Within B3LYP-D4/C-PCM, the first transition state in the aqueous cleavage of the Zr-N bond of ZrF3-NH2 (a cluster model of the oxidised surface of a nitride of Zr) by HF2⁻ (3 further explicit waters, etchant at 1 mol/L, a path on which the metal first binds the new group; at this point: Zr-F forms and H transfer) is found to have a d(Zr–N) for the bond to the leaving group of 2.385 Å, a magnitude of the imaginary wavenumber of 104 cm⁻¹, an incipient Zr–F bond length of 2.853 Å and an angle θ between the incipient bond and the bond to the leaving group (LG) of 64 °.

Within RPBE-D3//r²SCAN+rVV10, CH4 on cubic (zinc-blende) ZnS(110) precovered with one H2S per top Zn site, of which one third is dissociated as SH + H (coverage 0.82 per nm², intact) (remark: not checked against measurements) is found to have a binding energy to the surface (negative if bound) of -0.17 eV.

Within HSE06 (partly with r²SCAN force constants) + T-matrix and Boltzmann transport, Y on Si's site in 4H-SiC in P63mc (4H polytype, quasi-cubic (k) Si site, neutral, 1 unpaired electron, averaged over directions) (remark: the same calculation in r2SCAN missed its lab check; leaves out scattering by the defect's spin or reorientation; rough, as its electronic state depends on the k-points) is found to have a concentration of defects at which the phonon thermal conductivity at room temperature falls by 10% of 1.2e+18 cm^-3 and a concentration of defects at which the phonon thermal conductivity at room temperature falls by 50% of 2.9e+19 cm^-3.

An O atom (bonded to 1 H at 0.98 Å and 2 Hf at 2.22 to 2.32 Å; bonded to the added H; 5.7 Å into the amorphous HfO2 from the interface) at interstitial H (charge +1; 5.6 Å into the amorphous HfO2 from the interface) in a stack of amorphous HfO2 on amorphous In3GaZn2O8 was studied in PBEsol ΔSCF on HSE06 geometries (remark: atoms' shifts narrowly missed their lab check; one small model of the interface), where its O 1s BE shift vs. the same atom without the defect equals 1.94 eV, its O 1s core-level shift in the initial-state approximation, with respect to the same atom in the absence of the defect equals 1.26 eV and its O 1s ΔBE, final-state part (with defect minus without, same atom) equals 0.68 eV.

Within transition-state theory with Eckart tunneling on PBE0-D3(BJ)//ωB97X-D3(BJ), the ligand exchange Rh(acac)(COD) + BCl3 → Rh(COD)Cl + BCl2OC(CH3)(CHC(CH3)(O)) in the gas phase (acac: acetylacetonate, cod: 1,5-cyclooctadiene) (remark: not checked against measurements; overstated, as the saddle lies below the reactants) is found to have a common logarithm of the high-pressure limiting rate coefficient in cm³ molecule⁻¹ s⁻¹ at 100 °C of -14.6, a common logarithm of the high-pressure limiting rate coefficient in cm³ molecule⁻¹ s⁻¹ at 200 °C of -14.7, a common logarithm of the high-pressure limiting rate coefficient in cm³ molecule⁻¹ s⁻¹ at 300 °C of -14.8 and a common logarithm of the high-pressure limiting rate coefficient in cm³ molecule⁻¹ s⁻¹ at 400 °C of -14.9.

a silicon dangling bond with C_2O back-bonds near the interface of a SiO2 layer on 3C-SiC(001) (0.8 Å into the 3C-SiC from interface 1, total charge 0, reaction: Si• + H2O → Si-OH + H) was studied in LC-ωPBE (remark: one path at one site in one model; the bonds that change differ from those named; not checked against measurements), where its IS energy referenced to the separated reactants, neutral dangling bond and gas-phase H2O equals -0.10 eV.

Within HSE, an Au-for-Ga substitution (AuGa) in beta-gallium(III) oxide in C2/m (charge +1, spin 1/2, on the Ga site with 6 O at a mean 2.00 Å, about C1 symmetry, nucleus: O with 2 Ga at 1.84 to 1.93 Å and 1 Au at 2.18 Å, 2.18 Å from the atom with the most spin) is found to have a p-orbital spin population in the atom's PAW sphere of 0.248 electrons.

An In atom (bonded to 6 O; 3.97 Å from the defect) at an O vacancy (charge 0; the missing O was bonded to 1 In and 3 Zn; nearest metals In at 1.5 Å, Zn at 1.9 Å, Zn at 2.2 Å, Zn at 2.9 Å and Zn at 3.3 Å) in amorphous In-Zn mixed oxide with a molar In-to-Zn ratio of 1:1 was studied in HSE06 on r²SCAN geometries (remark: such values missed their lab check, which had only other elements; a learned potential made the glass), where its QCC C_Q for In-115 equals -27 MHz.